{"formula": "YPdSi", "sg": "Pmmn", "case": "r²SCAN geometry, a < c < b setting", "xc": "r2SCAN meta-GGA", "ballistic conductance per area (across the (111) plane) [×10¹⁵ S/m²]": 0.337}
{"formula": "amorphous HfO2 with 6.7 OH per nm²", "case": "reaction O-H* + HfCp(NMe2)3 → O-Hf(C5H5)(NMe2)2* + HNMe2 (HfCp(NMe2)3 = (cyclopentadienyl)tris(dimethylamido)hafnium) at a full inhibitor layer of butyl(dimethylamino)dimethylsilane (bound by SiMe2(nBu)(NMe2) + H* → SiC6H15* + C2H7N; 2.5 per nm²), 1.19 nm² cell", "xc": "rev-vdW-DF2//r2SCAN+rVV10", "remark": "not checked against measurements; from a constrained structure, not a true saddle; one patch of a glass that a learned potential made", "transition-state energy (relative to the separated reactants) [eV]": 5.84, "activation barrier (from the adsorbed state) [eV]": 6.54, "shift of the transition-state energy by the inhibitor (inhibited less uninhibited surface, each at its best site) [eV]": 7.25}
{"formula": "CH₃C(ads) on Ru(101̄1)", "case": "0.93 nm² surface supercell", "xc": "r2SCAN+rVV10//rev-vdW-DF2", "mean formation energy per adsorbate (8.6 per nm², against CH4(g) and H2(g)) [eV]": 0.95, "mean formation energy per adsorbate (9.7 per nm², against CH4(g) and H2(g)) [eV]": 1.15, "mean formation energy per adsorbate (10.8 per nm², against CH4(g) and H2(g)) [eV]": 1.33}
{"formula": "aqueous conversion of [MoO3F(H2O)]⁻ (distorted trigonal bipyramidal, singlet) to [MoO2F(OH)2]⁻ (square pyramidal, singlet)", "case": "stoichiometry completed with H₂O(l)", "xc": "LC-ωPBE-D3(BJ)/SMD//B3LYP-D4 with no outer waters", "remark": "not checked against measurements", "standard Gibbs energy change at 25 °C [kJ/mol]": 4.5}
{"formula": "aqueous conversion of [VOF(OH)2] (tetrahedral, singlet) to [VO2F(H2O)3] (octahedral, singlet)", "case": "stoichiometry completed with H₂O(l)", "xc": "PBE0-D3(BJ)/SMD//B3LYP-D4 with no outer waters", "remark": "not checked against measurements", "standard Gibbs energy change at 25 °C [kJ/mol]": 39.9}
{"formula": "Al(Me-amd)(C2H5)2 adsorbed on Al/Sc-terminated Al3Sc(111)", "case": "Me-amd: N,N'-dimethylacetamidinate", "xc": "rev-vdW-DF2", "remark": "this method missed its lab check on binding energies", "harmonic free energy of adsorption at 10 Pa (200 °C) [eV]": 0.24, "harmonic free energy of adsorption at 10 Pa (300 °C) [eV]": 0.59, "harmonic free energy of adsorption at 10 Pa (400 °C) [eV]": 0.93}
{"formula": "single W_Si defect 4.2 Å beneath the Si-terminated TaSi₂(101̄2) surface", "xc": "RPBE on rescaled rev-vdW-DF2 geometries", "remark": "the same calculation in rev-vdW-DF2 missed its lab check on pure metals", "substitution energy (W taken from solid W, Si returned to solid Si) [eV]": 2.27}
{"formula": "wurtzite AlN(0001) film sandwiched between two Au(111) electrodes under short-circuit boundary conditions", "case": "single-domain film of 8 cation layers, abrupt interfaces, fcc-Au coherently strained to the film", "xc": "PBEsol in Quantum ESPRESSO on r2SCAN+rVV10 geometries", "remark": "not checked against measurements; the electrode is strained by up to 6.6%", "out-of-plane electric field in the film (negative if it opposes the polarization) [MV/cm]": -5.9}
{"formula": "La-doped wurtzite GaN with La on 16.7% of cation sites", "case": "(0001) film, equibiaxial strain -3%, one SQS realization, cell contents Ga₄₀La₈N₄₈", "xc": "r2SCAN+rVV10", "density [g/cm³]": 6.491, "effective polar phonon frequency (perpendicular to c) [cm-1]": 476, "effective polar phonon frequency (along c) [cm-1]": 454}
{"formula": "Si", "case": "Ta_Si center, charge 0, spin 1/2, about D2d symmetry, nucleus: Si with 4 Si at 2.36 Å, 6.66 Å from the atom with the most spin, mean of 8 alike", "xc": "DD-PBE0 on HSE06 geometries", "remark": "the isotropic part lacks core polarization", "isotropic ²⁹Si hyperfine coupling a [MHz]": -2.03, "axial ²⁹Si hyperfine coupling b (A∥ = a + 2b) [MHz]": -0.05}
{"formula": "polar o-phase of ZrO₂ (Pca2_1) with Si substituting 6.25% of the cations and 3.12% of the O sites left vacant without charge compensation", "case": "zero external stress, random alloy modelled by one Zr₃₀Si₂O₆₂ SQS", "xc": "DFT (PBEsol)", "remark": "not checked against measurements", "lattice constant a [Å]": 5.250, "lattice constant b [Å]": 5.030, "lattice constant c [Å]": 5.038}
{"formula": "F/TiN(100) at a coverage of 5.6 atoms/nm² on the initially bare surface", "case": "recoil ejection of TiF from the surface, 8.993 eV of recoil energy imparted along the outward normal to the entire TiF moiety, attached via 5 Ti–N bonds with its Ti lying 1.79 Å beneath the topmost atom, 0.71 nm² simulation cell, 0 K, single run", "xc": "r2SCAN molecular dynamics", "gain in potential energy (at 120.88 fs) [eV]": 7.16}
{"formula": "Cu (111), bare", "case": "reaction HfCl4 → HfCl3* + Cl* at a full inhibitor layer of 1,2,4-triazole (bound by triazole → C2H2N3* + ½ H2; 5.4 per nm²), less one molecule per cell,, surface cell area 1.48 nm², p = 10 Pa", "xc": "transition-state theory on r2SCAN+rVV10", "remark": "not checked against measurements; the inhibitors move aside, over an unknown barrier; with estimated vibrations", "Arrhenius activation energy of the reaction from the adsorbed state (250 °C) [eV]": 0.27, "log10 of the prefactor of the reaction from the adsorbed state in s⁻¹ (250 °C)": 13.1, "log10 of the rate constant of the reaction from the adsorbed state in s⁻¹ (250 °C)": 10.5, "log10 of the reverse rate constant in s⁻¹ (250 °C)": 11.6, "log10 of the forward rate per site in s⁻¹, ignoring the reverse reaction (250 °C)": 4.1}
{"formula": "amorphous InGaZnO4 of low density (5.24 g/cm³)", "case": "Ga atom (with a share of the trapped electrons; neighbours O at 1.90, 1.92 and 1.95 Å; nearest metal Zn at 2.55 Å; 1.58 Å from the defect) at an O vacancy (charge 0; the missing O was bonded to 1 Ga and 2 Zn; nearest metals Ga at 1.6 Å, Zn at 1.7 Å, Zn at 2.1 Å, Zn at 2.9 Å and Ga at 3.0 Å)", "xc": "r2SCAN ΔSCF", "remark": "not checked against measurements; a learned potential made the glass; includes a lasting rearrangement of the glass", "core-level Ga 2p binding-energy shift (relative to its element's mean in the defect-free film) [eV]": -0.62}
{"formula": "Ni(CH₂CHCH₂)* → Ni(CH₂CHCH)* + H* on Al/Ni-terminated NiAl(110) with 6.4 preadsorbed Al(CH₃) per nm²", "case": "0.94 nm² surface supercell", "xc": "harmonic transition-state theory on rev-vdW-DF2", "remark": "this method missed its lab check on clean surfaces' barriers; the layer rearranges into a higher form than its reference, and a lower one may exist; an adsorbed state may be short-lived", "log10 of the backward rate constant in s⁻¹ (300 °C, per site at unit coverages)": 12.3}
{"formula": "removal of one fluorine atom from an isolated GaF₂Br molecule to leave GaFBr", "xc": "PBE0-D3(BJ)//ωB97X-D3(BJ)", "remark": "not checked against measurements", "bond dissociation energy at 0 K [eV]": 4.94}
{"formula": "wurtzite GaN", "sg": "P63mc", "case": "interstitial Co, in the growth that favours it most, with chemical potentials relative to the elements of -0.12 eV for Co", "xc": "r2SCAN with HSE06 band edges", "remark": "a lower state may be missing; not checked against measurements", "formation energy with Fermi level at valence band top (charge +2) [eV]": 1.65, "formation energy with Fermi level at valence band top (charge +1) [eV]": 2.72, "formation energy with Fermi level at valence band top (charge 0) [eV]": 5.74, "formation energy with Fermi level at valence band top (charge -1) [eV]": 9.41, "formation energy with Fermi level in mid gap [eV]": 4.33}
{"formula": "the reaction CH2CHCH* → CHCHCH* + H* on Al/Ir-terminated IrAl(110)", "xc": "harmonic transition-state theory on RPBE//rev-vdW-DF2", "log10 of the forward rate constant in s⁻¹ (200 °C)": 10.3, "log10 of the forward rate constant in s⁻¹ (300 °C)": 10.9, "log10 of the forward rate constant in s⁻¹ (400 °C)": 11.2, "log10 of the backward rate constant in s⁻¹ (300 °C, per site at unit coverages)": 5.5}
{"formula": "methylated amorphous SiO2 (a model of SiOCH), with 2.8 Si-CH3 and 1.4 OH per nm², carrying the product of O-H* + Ru(dmbd)(CO)3 → O-Ru(CO)3(dmbd·H)*", "case": "reaction Ru(CO)3(dmbd·H)* + H2 → RuH(CO)3* + dmbd·H2, 1.45 nm² cell", "xc": "r2SCAN+rVV10", "remark": "one patch of a glass that a learned potential made; the slab may have a lower form", "H-C distance at the transition state (a bond that the reaction forms) [Å]": 1.55, "Ru-H distance at the transition state (a bond that the reaction forms) [Å]": 1.70, "H-H distance at the transition state (a bond that the reaction breaks) [Å]": 1.06, "Ru-C distance at the transition state (a bond that the reaction breaks) [Å]": 2.36, "lower bound on the transition state's imaginary frequency [cm-1]": 946, "zero-point correction to the transition-state energy (relative to the separated reactants) [eV]": 0.09}
{"formula": "SiCl₄* → SiCl₃* + Cl* on the Si-terminated Mo₅Si₃(110) surface", "xc": "rev-vdW-DF2", "Si-Cl distance in the transition state (breaking bond) [Å]": 2.23, "magnitude of the transition state's imaginary frequency (rigid slab) [cm-1]": 80, "net Bader charge on the adsorbate in the transition state [e]": -0.29, "zero-point correction to the forward barrier [eV]": -0.02}
{"formula": "gas-phase EI fragmentation GaHI₂ + e⁻ → [GaI₂]⁺ + H + 2e⁻", "xc": "CCSD(T)//ωB97X-D3(BJ)", "remark": "not checked against measurements", "thermochemical threshold energy at 0 K [eV]": 10.42}
{"formula": "α-Al₂O₃", "sg": "R3̄c", "case": "Feᵢ center, charge -1, spin 1/2, about C1 symmetry, nucleus: Fe with 3 O at 1.86 to 2.08 Å and 3 Al at 2.14 to 2.26 Å, part of the defect and with the most spin", "xc": "DD-PBE0 on HSE06 geometries", "remark": "transition-metal guests' couplings missed their lab check; this charge is never the stable one; the orbital term is left out, and may be large", "isotropic ⁵⁷Fe hyperfine coupling a [MHz]": -51.0, "axial ⁵⁷Fe hyperfine coupling b (A∥ = a + 2b) [MHz]": -15.2}
{"formula": "the reaction CH3NHC* → CH2NHC* + H* on Ni-terminated δ-Ni2Si(100) (axes b < a < c)", "xc": "rev-vdW-DF2", "remark": "this method missed its lab check", "activation barrier from the adsorbed reactant [eV]": 1.03}
{"formula": "a shorted capacitor of wurtzite Al0.67Sc0.33N (0001) between Ti-ended TiN(111) electrodes", "case": "16 cation planes thick, ordered alloy with zigzag chains of the rarer cation, rock-salt TiN strained to fit the film, abrupt single-domain model", "xc": "PBEsol with a finer k-mesh on r2SCAN+rVV10 geometries", "remark": "the same calculation in HSE06 missed its lab check; the electrode is strained by up to 5.6%", "electron barrier (interface that the polarization points away from) [eV]": 0.47, "electron barrier (interface that the polarization points toward) [eV]": 1.47, "hole barrier (interface that the polarization points away from) [eV]": 2.39, "hole barrier (interface that the polarization points toward) [eV]": 1.39}
{"formula": "amorphous 4:1:1 indium-gallium-zinc oxide", "case": "O atom (bonded to 3 In; 3.93 Å from the defect) at interstitial H (charge +1; as a hydroxyl; nearest metals In at 2.3 Å, In at 2.6 Å, Zn at 2.6 Å, In at 2.6 Å and In at 2.8 Å)", "xc": "HSE06 on r2SCAN geometries", "remark": "such values missed their lab check; a learned potential made the glass", "quadrupole coupling C_Q of ¹⁷O [MHz]": 5.93}
{"formula": "the reaction CH3O* → CH3* + O* on Si-terminated tetragonal WSi2(112)", "xc": "rev-vdW-DF2", "remark": "the surface itself rearranges", "C-O distance in the transition state (breaking bond) [Å]": 2.25, "magnitude of the transition state's imaginary frequency (rigid slab) [cm-1]": 277, "net Bader charge on the adsorbate in the transition state [e]": -1.38, "zero-point correction to the forward barrier [eV]": -0.16}
{"formula": "gas-phase reaction HfCp2Cl2 + SiH(OSiH3)3 → Hf(Si(OSiH3)3)Cp2Cl + HCl", "case": "second reactant: a molecular model of a hydride; surface modeled: silica", "xc": "transition-state theory with Eckart tunneling on r2SCAN-D4//ωB97X-D3(BJ)", "remark": "not checked against measurements", "log10 of the rate constant in cm³ molecule⁻¹ s⁻¹ (100 °C, high-pressure limit)": -42.9, "log10 of the rate constant in cm³ molecule⁻¹ s⁻¹ (200 °C, high-pressure limit)": -37.4, "log10 of the rate constant in cm³ molecule⁻¹ s⁻¹ (300 °C, high-pressure limit)": -33.7, "log10 of the rate constant in cm³ molecule⁻¹ s⁻¹ (400 °C, high-pressure limit)": -31.1}
{"formula": "one Mo atom on a free-standing octahedral (1T) HfSe₂ monolayer missing one Se atom from its upper face", "case": "adsorbed from above", "xc": "r2SCAN+rVV10", "remark": "this method missed its lab check", "height above the sheet's mid-plane [Å]": 1.99}
{"formula": "rocksalt-structured GaN with 25% of its cation sites taken by Ca and 25% by Zr", "case": "zero external stress, random alloy modelled by one Ga₂₄Ca₁₂Zr₁₂N₄₈ SQS", "xc": "DFT-LDA", "remark": "the same calculation in r2SCAN+rVV10 missed its lab check", "energy relative to the wurtzite phase [meV per formula unit]": 103.6}
{"formula": "a-Ga₂O₃ with interstitial H", "case": "average over sites", "xc": "HSE06 hybrid DFT", "remark": "a learned potential made the glass; probably too shallow; leaves out levels buried in the valence band, so may be too shallow", "filled Kohn-Sham level of H relative to the conduction band minimum (charge -1) [eV]": -2.99}
{"formula": "second intermediate species formed as H₂SO₄ splits the silicon–oxygen bond of Si(OH)₂F-OSiH₃ (a cluster mimicking SiO₂) in aqueous solution", "case": "3 further explicit waters, etchant at 1 mol/L, its parts already together, associative path; at this point: adduct", "xc": "B3LYP-D4/C-PCM", "Si-O distance (bond to the leaving group) [Å]": 1.917}
{"formula": "TaN", "sg": "P-6m2", "case": "free-standing 0.72 nm thick (0001) film, 5 atomic layers, both faces Ta-terminated, 300 K, current along [11-20]", "xc": "PBEsol on rescaled r2SCAN geometries", "remark": "not checked against measurements; functionals differ widely on its moments", "ballistic conductance per width [G₀/nm]": 8.23, "ballistic conductance per cross-sectional area [×10¹⁵ S/m²]": 0.888, "ratio to the bulk's ballistic conductance per area": 19.1, "ratio to the bulk's conductivity (at the same constant relaxation time)": 18.0}